First-principles data

Within DD-PBE0 on HSE06 geometries, the H interstitial in diamond cubic silicon (charge 0, spin 1/2, about D3d symmetry, nucleus: Si with 4 Si at 2.34 to 2.36 Å, 3.55 Å from the atom with the most spin, mean of 6 alike) (remark: this charge is never the stable one; probably depends on the cell's size) is found to have a net spin on the atom (in its Voronoi cell) of 0.014 electrons.
Within PBEsol on HSE06 geometries, antisite O on the N sublattice in sinoite (disilicon dinitride oxide) (charge -2, spin 1/2, about C1 symmetry, nucleus: Si with 1 O at 1.64 Å and 3 N at 1.71 to 1.73 Å, 3.17 Å from the atom with the most spin) (remark: this charge is never the stable one) is found to have a net spin on the atom (in its Voronoi cell) of 0.015 electrons.
Within r²SCAN on HSE06 geometries, antisite Si on the N sublattice complexed with the N vacancy in beta-silicon nitride (P6₃/m) (charge -1, spin 1/2, on the N site with 3 Si at a mean 1.74 Å and the N site with 3 Si at a mean 1.74 Å, about C1 symmetry, nucleus: Si with 3 N at 1.74 to 1.78 Å and 1 Si at 2.21 Å, 4.73 Å from the atom with the most spin) (remark: this charge is never the stable one) is found to have a net spin on the atom (in its Voronoi cell) of 0.108 electrons.
Within PBEsol on HSE06 geometries, the H interstitial complexed with the H interstitial in monoclinic hafnium oxide (charge -1, spin 1/2, about Ci symmetry, nucleus: Hf with 2 H at 2.05 to 2.49 Å and 7 O at 2.07 to 2.28 Å, 2.05 Å from the atom with the most spin, mean of 2 alike) (remark: this charge is never the stable one) is found to have a net spin on the atom (in its Voronoi cell) of 0.118 electrons.
Within r²SCAN on HSE06 geometries, a native C interstitial in 4H-silicon carbide (P6₃mc) (4H polytype, charge 0, spin 1, about Cs symmetry, nucleus: Si with 4 C at 1.78 to 1.89 Å, 2.64 Å from the atom with the most spin) is found to have a net spin on the atom (in its Voronoi cell) of 0.052 electrons.
Within HSE06, the H interstitial complexed with a native O interstitial in ordered Hf₀.₅Zr₀.₅O₂ (Pc) (polar orthorhombic phase, Hf and Zr in alternate (001) planes, charge 0, spin 1/2, about C1 symmetry, nucleus: Hf with 7 O at 2.02 to 2.25 Å, 2.08 Å from the atom with the most spin) (remark: this charge is never the stable one) is found to have a net spin on the atom (in its Voronoi cell) of -0.014 electrons, a net s spin on the atom (in its PAW sphere) of -0.001 electrons, a net p spin on the atom (in its PAW sphere) of -0.001 electrons and a net d spin on the atom (in its PAW sphere) of -0.013 electrons.
Within HSE06, Fe on Si's site in alpha-quartz SiO2 (P3221) (charge +1, spin 3/2, about C2 symmetry, nucleus: Si with 4 O at 1.59 to 1.66 Å, 3.21 Å from the atom with the most spin, mean of 2 alike) is found to have a net spin on the atom (in its Voronoi cell) of 0.014 electrons, a net s spin on the atom (in its PAW sphere) of 0.003 electrons, a net p spin on the atom (in its PAW sphere) of 0.007 electrons and a net d spin on the atom (in its PAW sphere) of 0.005 electrons.
P replacing O in wurtzite zinc oxide (P6₃mc) (charge 0, spin 1/2, about C1 symmetry, nucleus: P with 4 Zn at 2.26 to 2.29 Å, part of the defect and with the most spin) was studied in r²SCAN on HSE06 geometries, where its net spin on the atom (in its Voronoi cell) equals 0.501 electrons.
Interstitial F in InGaZnO4 (P2/m) (Ga and Zn ordered in rows, charge +2, spin 3/2, about Cs symmetry, nucleus: In with 6 O at 2.14 to 2.25 Å, 6.61 Å from the atom with the most spin, mean of 2 alike) was studied in PBEsol on HSE06 geometries, where its net spin on the atom (in its Voronoi cell) equals 0.000 electrons.
Within HSE06, the Si vacancy in zinc-blende Si₀.₅Ge₀.₅ (an ordered alloy, charge -3, spin 1/2, about C2v symmetry, nucleus: Si with 4 Ge at 2.40 to 2.44 Å, 4.47 Å from the atom with the most spin, mean of 4 alike) is found to have a net spin on the atom (in its Voronoi cell) of 0.010 electrons, a net s spin on the atom (in its PAW sphere) of 0.001 electrons and a net p spin on the atom (in its PAW sphere) of 0.004 electrons.
Within HSE06, the O vacancy in A-lanthanum oxide (charge -1, spin 1/2, on the O site with 6 La at a mean 2.73 Å, about C3v symmetry, nucleus: La with 7 O at 2.31 to 2.75 Å, 3.98 Å from the atom with the most spin, mean of 3 alike) (remark: this charge is never the stable one; the defect's images may have set the spin's place) is found to have a net spin on the atom (in its Voronoi cell) of 0.005 electrons, a net d spin on the atom (in its PAW sphere) of 0.003 electrons and a net f spin on the atom (in its PAW sphere) of 0.002 electrons.
Fe on Ga's site in beta-Ga2O3 (C2/m) (charge +1, spin 2, on the Ga site with 6 O at a mean 2.00 Å, about C1 symmetry, nucleus: Fe with 6 O at 1.84 to 2.16 Å, part of the defect and with the most spin) was studied in HSE06 (remark: the ground state is unsure), where its net spin on the atom (in its Voronoi cell) equals 3.642 electrons, its net s spin on the atom (in its PAW sphere) equals 0.017 electrons, its net p spin on the atom (in its PAW sphere) equals 0.028 electrons and its net d spin on the atom (in its PAW sphere) equals 3.572 electrons.